Simulation summary

r²SCAN run on Ta2GeN (No. 194) finished: density = 13.37 g/cm³, energy above the convex hull of competing phases = 269 meV/atom, cohesive energy Ec = 6.72 eV/atom, density of states at the Fermi level = 0.45 per eV per atom
r2SCAN+U run on CdCo4VO8 (Cm) finished: density = 6.06 g/cm³, energy above the convex hull of competing phases = 106 meV/atom